Calculated properties

Within r²SCAN+rVV10, P63/mmc Zr2InN(0001) on R-3c Al2O3(0001) is found to have a shortest distance across of 2.54 Å and an interface dipole of 1.39 eV. the cubic TiN(100)/tetragonal ZnIn2Se4(100) interface was studied in r²SCAN+rVV10, where its shortest distance across equals 2.50 Å and its interface dipole equals -2.78 eV. Within r²SCAN+rVV10, the cubic SrTl(110)/orthorhombic ZrO2(110) interface is found to have a shortest distance across of 2.37 Å and an interface dipole of 1.26 eV. the hexagonal PbI2(0001)/cubic Si(111) interface was studied in r²SCAN+rVV10, where its shortest distance across equals 2.80 Å. the cubic Ag(110)/monoclinic ZrMo2O8(001) interface was studied in r²SCAN+rVV10, where its shortest distance across equals 2.22 Å and its interface dipole equals -1.02 eV. the cubic Al(110)/tetragonal CdAs2(100) interface, fit 3 was studied in r²SCAN+rVV10, where its shortest distance across equals 2.45 Å and its interface dipole equals 0.0265 eV. Within r²SCAN+rVV10, the tetragonal Mo5Si3(110)/cubic GeTe(110) interface is found to have a shortest distance across of 2.48 Å and an interface dipole of 0.120 eV. Within r²SCAN+rVV10, the hexagonal TaB2(0001)/tetragonal SnO(001) interface is found to have a shortest distance across of 2.72 Å and an interface dipole of 0.841 eV. Fm-3m Au(111) on F-43m InAs(111)A was studied in r²SCAN+rVV10, where its shortest distance across equals 2.44 Å and its interface dipole equals 0.353 eV. the cubic TaN(100)/rhombohedral InGaZnO4(11-20) interface was studied in r²SCAN+rVV10, where its shortest distance across equals 2.04 Å and its interface dipole equals -0.820 eV. the hexagonal AlB2(0001)/tetragonal Zr3GeO8(001) interface was studied in r²SCAN+rVV10, where its shortest distance across equals 1.76 Å and its interface dipole equals 0.329 eV. the cubic Ag(100)/orthorhombic Rb2PtS2(011) interface was studied in r²SCAN+rVV10, where its shortest distance across equals 2.80 Å and its interface dipole equals 2.34 eV. the cubic HoMg(111)/rhombohedral AlF3(0001) interface was studied in r²SCAN+rVV10, where its shortest distance across equals 2.04 Å and its interface dipole equals -1.62 eV. the cubic Mo(110)/tetragonal YPO4(100) interface, fit 2 was studied in r²SCAN+rVV10, where its shortest distance across equals 2.18 Å and its interface dipole equals 0.452 eV. the rhombohedral RbLuS2(10-14)/trigonal SiO2(10-10) interface was studied in r²SCAN+rVV10, where its shortest distance across equals 2.01 Å and its interface dipole equals -1.75 eV. the hexagonal Pr(0001)/orthorhombic Si2N2O(010) interface was studied in r²SCAN+rVV10, where its shortest distance across equals 2.41 Å and its interface dipole equals -0.929 eV.